Compound & Space group & Case & Functional & Remark & Energy of the highest saddle above the substitutional guest [eV] \\
\hline
Nb & Im-3m, cubic & diffusion of interstitial Pd & r2SCAN & this method missed its lab check & 3.44 \\
Hf & P6$_{3}$/mmc, hexagonal & diffusion of interstitial Mn & RPBE on r2SCAN geometries & the same calculation in r2SCAN missed its lab check & 1.57 \\
Ta & P4$_{2}$/mnm, tetragonal & diffusion of interstitial Ir & optB86b-vdW on r2SCAN geometries & the same calculation in r2SCAN missed its lab check & 4.35 \\
W & Pm-3n, cubic & diffusion of interstitial Si & optB86b-vdW on r2SCAN geometries & the same calculation in r2SCAN missed its lab check & 5.09 \\